Calculated properties

Compound	Space group	Case	Method	Near-Fermi-level density of states (DOS, window half-width ≈ 0.2 eV) [states/eV per atom]	Total energy per atom referenced to zero strain [meV per atom]	τ_shear [GPa]
Au3AgZn4	R-3m	+3.38% shear strain between [0001] and [11-20]	HSE03	0.222	1.429	0.847